Within PBEsol, the band of the rock of CH3 bonded to N (the 3rd highest in wavenumber of 4 such; one mode per cell) at the reacting site after the step O-H* + O-Hf(C5H5)(NMe2)2* → (O)2Hf(C5H5)(NMe2)* + HNMe2 (earlier: HfCp(NMe2)3 binds at O-H and loses NMe2 as HNMe2) on amorphous SiO2 surface with 4.1 OH groups per nm² (A_cell = 1.5 nm²) (remark: not checked against measurements; one small patch, and a learned potential made the glass; the product may have lower forms; rough, from few k-points) is found to have an absolute IR intensity A per cell (E ∥ surface, both directions summed) of 0.3 km/mol.
The band of the symmetric C-H stretch of CH3 bonded to Si (3 modes per cell) at the reacting site after the step O-H* + SiMe3(NMe2) → O-SiMe3* + HNMe2 on Ge(100)-(2×1), with one OH and one H on each dimer, and every OH on the same side of the row (1.3 nm² cell) was studied in r2SCAN+rVV10 (remark: not checked against measurements; this method's intensities are noisy on Si and Ge, and weak ones by twofold or more; the product may have lower forms), where its absolute IR intensity A per cell (E-field perpendicular to the surface) equals 1.0 km/mol.
Within rev-vdW-DF2, the band of the symmetric N-H stretch of weakly hydrogen-bonded NH2 bonded to Hf and Si (one mode per cell) at the reacting site after the step N-HfCl3* + NH3 → N-HfCl2(NH2)* + HCl (earlier: HfCl4 binds at N-H and loses Cl as HCl) on β-Si3N4(0001) covered with NH2 (6.0 nm⁻²) and NH (6.0 nm⁻²) (A_cell = 1.5 nm²) (remark: not checked against measurements; the product may have lower forms) is found to have an absolute IR intensity A per cell (E-field perpendicular to the surface) of 0.7 km/mol.
Within r2SCAN+rVV10, the band of the symmetric C-H stretch of CH2 bonded to C and N (one mode per cell) at the reacting site after the step Si-H* + Hf(NEtMe)4 → Si-Hf(NEtMe)3* + HNEtMe on Si(100)-(2×1)-H phase with all dimers doubly occupied as H–Si–Si–H (A_cell = 1.2 nm²) (remark: not checked against measurements; this method's intensities are noisy on Si and Ge, and weak ones by twofold or more; the product may have lower forms) is found to have an absolute IR intensity A per cell (E-field perpendicular to the surface) of 5.8 km/mol.
Within PBEsol, the band of the Mo-O stretch of O bonded to two Al and Mo (mixed with the skeletal bend at Al bonded to six O; one mode per cell) at the reacting site after the step O-H* + MoOCl4 → O-MoOCl3* + HCl on hydroxylated α-Al2O3(0001) with a bridging OH density of 15.3 nm⁻² (A_cell = 1.4 nm²) (remark: not checked against measurements; the product may have lower forms; less sure, as it couples to atoms that were held; rough, from few k-points) is found to have an absolute IR intensity A per cell (E ∥ surface, both directions summed) of 170 km/mol.
The band of the antisymmetric deformation of CH3 bonded to C (2 modes per cell) at the reacting site after the step O-H* + ZnEt2 → O-ZnEt* + C2H6 on hydroxylated m-HfO2(-111) with 2.3 terminal and 2.3 bridging OH groups per nm² (A_cell = 1.3 nm²) was studied in r2SCAN+rVV10 (remark: not checked against measurements; the product may have lower forms), where its absolute IR intensity A per cell (E-field perpendicular to the surface) equals 1.1 km/mol.